Simulation summary

1. 4H-carborundum, Ba_C defect, 4H, C(h) site, charge state +2, 2 unpaired electrons, free-carrier scattering neglected, defect concentration 1×10²⁰ cm⁻³: r²SCAN + T-matrix and Boltzmann transport (remark: this method missed its lab check on dopants that give free carriers; the defect's scattering is probably a little low; leaves out scattering by the defect's spin or reorientation) lattice thermal conductivity at 300 K (perpendicular to c) 135 W/(m K), lattice thermal conductivity at 300 K (along c) 121 W/(m K)
2. rutile tin(IV) oxide in P4₂/mnm, Feᵢ defect, charge state +2, 4 unpaired electrons, free-carrier scattering neglected, defect concentration 1 × 10²⁰ cm⁻³, directionally averaged: PBEsol (partly with r²SCAN force constants) + T-matrix and Boltzmann transport (remark: the same calculation in r2SCAN missed its lab check on dopants that give free carriers; the defect's scattering is probably a little low; leaves out scattering by the defect's spin or reorientation) lattice thermal conductivity at 300 K (with only the defect's force-constant change, as if it had no mass) 25.4 W/(m K)
3. ZnInGaO4 in R3m, Ag on Ga's site, ordered model, neutral, 1e20 defects/cm³, averaged over directions: r²SCAN + T-matrix and Boltzmann transport (remark: this method missed its lab check; the real, disordered material conducts heat much less well) lattice thermal conductivity at 300 K (free paths limited by boundaries to 20 nm) 4.83 W/(m K), lattice thermal conductivity at 300 K (free paths limited by boundaries to 100 nm) 7.96 W/(m K), lattice thermal conductivity at 300 K (free paths limited by boundaries to 1000 nm) 13.1 W/(m K)
4. diamond cubic Si in Fd-3m, Ba on Si's site, charge +1, 1 unpaired electron, Ba relaxed off the site, no free-carrier scattering: r²SCAN + T-matrix and Boltzmann transport (remark: this method missed its lab check on dopants that give free carriers; leaves out scattering by the defect's spin or reorientation; rough, as it's largely extrapolated to long waves; rough, as an atom is too loosely held to be harmonic) lattice thermal conductivity at 300 K (1e21 defects/cm³) 8.65 W/(m K)
5. β-Ga2O3 in C2/m, Br on O's site, threefold (two octahedral Ga neighbors) O site, charge +1, no free-carrier scattering, 1e20 defects/cm³, averaged over directions: HSE06 (partly with r²SCAN force constants) + T-matrix and Boltzmann transport (remark: the same calculation in r2SCAN missed its lab check on dopants that give free carriers; the defect's scattering is probably a little low) lattice thermal conductivity at 300 K (with only the defect's force-constant change) 14.0 W/(m K)
6. c-boron nitride, Alᵢ defect, q = +1, defect density 1×10²⁰ cm⁻³, without phonon-carrier scattering: PBEsol (partly with r²SCAN force constants) + T-matrix and Boltzmann transport (remark: the same calculation in r2SCAN missed its lab check on dopants that give free carriers; the defect's scattering is probably a little low; from a small supercell, whose images affect the defect strongly) lattice thermal conductivity at 300 K (free paths limited by boundaries to 20 nm) 48.1 W/(m K), lattice thermal conductivity at 300 K (free paths limited by boundaries to 100 nm) 95.4 W/(m K), lattice thermal conductivity at 300 K (free paths limited by boundaries to 1000 nm) 137 W/(m K)
7. zincblende Ge₀.₅Si₀.₅, Rh_Ge defect, ordered cell, neutral defect with 1 unpaired spin: PBEsol (partly with r²SCAN force constants) + T-matrix and Boltzmann transport (remark: the same calculation in r2SCAN missed its lab check; leaves out scattering by the defect's spin or reorientation; rough, as its electronic state depends on the k-points; the real, disordered material conducts heat much less well) lattice thermal conductivity at 300 K (1e17 defects/cm³) 107 W/(m K), lattice thermal conductivity at 300 K (1e18 defects/cm³) 96.4 W/(m K), lattice thermal conductivity at 300 K (1e19 defects/cm³) 68.7 W/(m K), lattice thermal conductivity at 300 K (1e20 defects/cm³) 31.6 W/(m K), lattice thermal conductivity at 300 K (1e21 defects/cm³) 10.4 W/(m K)
8. c-diindium trioxide, Mn_In defect, In(C2) site, +1 charge state, 3 unpaired electrons, without free-carrier scattering, defect density 1×10^20 cm^-3: r²SCAN + T-matrix and Boltzmann transport (remark: this method missed its lab check on dopants that give free carriers; the defect's scattering is probably a little low; leaves out scattering by the defect's spin or reorientation) lattice thermal conductivity at 300 K (with only the defect's force-constant change) 12.6 W/(m K)
9. zinc-blende GaAs in F-43m, Ir on Ga's site, neutral, 1e20 defects/cm³: PBEsol (partly with r²SCAN force constants) + T-matrix and Boltzmann transport (remark: the same calculation in r2SCAN missed its lab check; rough, as its electronic state depends on the k-points; the force constants are rough; sensitive to a small gap between the defect's levels) lattice thermal conductivity at 300 K (with only the defect's mass change) 22.4 W/(m K), lattice thermal conductivity at 300 K (with only the defect's force-constant change) 14.8 W/(m K)
10. monoclinic hafnium(IV) oxide, Feᵢ defect, charge state +2, 2 unpaired electrons, free-carrier scattering neglected, defect concentration 1 × 10²⁰ cm⁻³, directionally averaged: r²SCAN + T-matrix and Boltzmann transport (remark: this method missed its lab check on dopants that give free carriers; the defect's scattering is probably a little low; leaves out scattering by the defect's spin or reorientation; the host's anharmonic force constants fit less well than usual) lattice thermal conductivity at 300 K (with only the defect's force-constant change, as if it had no mass) 11.2 W/(m K)
11. alpha-aluminum(III) oxide in R3̄c, Zr_Al defect, neutral defect, S = 1/2, concentration 1 × 10²⁰ cm⁻³, directionally averaged: HSE06 (partly with r²SCAN force constants) + T-matrix and Boltzmann transport (remark: the same calculation in r2SCAN missed its lab check; leaves out scattering by the defect's spin or reorientation) lattice thermal conductivity at 300 K (with only the defect's mass change) 30.6 W/(m K), lattice thermal conductivity at 300 K (with only the defect's force-constant change) 29.2 W/(m K)
12. β-trisilicon tetranitride in P6₃/m, As_Si defect, q = -3, As relaxed into a vacancy–As_i-like complex, phonon–electron scattering omitted, n_def = 1 × 10^20 cm^-3, directional avg.: HSE06 (partly with r²SCAN force constants) + T-matrix and Boltzmann transport (remark: the same calculation in r2SCAN missed its lab check on dopants that give free carriers; this method makes the pure crystal's conductivity far too high) lattice thermal conductivity at 300 K (with only the defect's mass change) 120 W/(m K)